{"compound": "Rb2NaIrCl6 (rubidium sodium iridium chloride)", "space_group": "P-3m1, trigonal", "system": "(11-20) surface plane, d_slab = 7.0 Å", "method": "HSE", "conduction band minimum below the vacuum level [eV]": 2.54}
{"compound": "intermetallic Pt7Ag2", "space_group": "P-31m, trigonal", "system": "Ni on the Pt site (NiPt) (next to 6 Ag and 6 Pt), 1 out of 21", "method": "PBEsol+DMFT", "largest local d moment surviving at long times in the paramagnet [Bohr magnetons]": 0.759, "maximum instantaneous local moment of a d shell [Bohr magnetons]": 1.047}
{"compound": "BaSrZnSeO6", "space_group": "F-43m, cubic", "method": "r²SCAN", "remark": "doubtful", "directional harmonic mean hole mass ⟨1/mh*⟩⁻¹ [m_e]": 1.234}
{"compound": "potassium lanthanum sulfide (KLaS2)", "space_group": "R-3m, rhombohedral", "system": "(11-20) surface plane, d_slab = 10.6 Å", "method": "r²SCAN", "VBM depth below vacuum [eV]": 4.49}
{"compound": "orthorhombic cesium lead chloride", "space_group": "Pnma, orthorhombic", "system": "Al on the Pb site (AlPb), 25% Al substitution", "method": "HSE", "calculated energy gap between occupied and unoccupied states [eV]": 0.000}
{"compound": "Sc2InN3 (scandium indium nitride)", "space_group": "Pmmm, orthorhombic", "system": "neutral Sc on the In site (ScIn), 48-atom cell, μi = μi(pure element)", "method": "DFT-LDA", "remark": "doubtful: it includes the strain energy of another functional's geometry", "ΔEf [eV]": -4.92}
{"compound": "Ba4As", "space_group": "Pm-3m", "method": "r²SCAN+rVV10", "formation energy [eV/atom]": -0.57}
{"compound": "(0001)-oriented ordered Si0.5Ge0.5 surface", "space_group": "P-6m2, hexagonal", "system": "H-passivated thin film, t = 19.3 Å", "lab value": "Si0.5Ge0.5 (alloy, amorphous): optical gap 1.45 eV (film, hydrogenated a-Si,Ge:H, about 50 at.% Ge, glow discharge, Tauc plot)", "method": "GLLB-SC", "calculated band-gap energy [eV]": 0.93}